{"formula": "half-Heusler FeNiSb", "xc": "r²SCAN", "D_calc [g/cc]": 7.95, "ΔE vs. competing phases [meV atom⁻¹]": 107, "cohesion energy [eV per atom]": 4.02, "density of states at the Fermi energy [per eV per atom]": 0.10}
{"formula": "ordered InTe₀.₂₅Se₀.₇₅", "sg": "R3m, rhombohedral", "xc": "an optimally tuned hybrid with spin-orbit coupling", "theoretical energy band gap [eV]": 1.28}
{"formula": "Cu₄TiS₄", "sg": "R3m, rhombohedral", "xc": "HSE", "theoretical energy band gap [eV]": 1.64}
{"formula": "Ti₃O₄", "sg": "C2/m, monoclinic", "xc": "r2SCAN+U", "magnetic moment [μB per atom]": 0.00}